DFT results

## OH adsorbed on the Mo/N-terminated (001) surface of β-Mo2N
rev-vdW-DF2 results
shortest O–Mo bond length between adsorbate and surface: 2.16 Å
O–H bond distance in the adsorbate: 0.98 Å

## adsorbed CH3CH(CH3)OH on Mo(110)
rev-vdW-DF2 results
shortest O–Mo bond length between adsorbate and surface: 2.35 Å
carbon–carbon bond length in the adsorbate: 1.51 Å
C–O bond distance in the adsorbate: 1.50 Å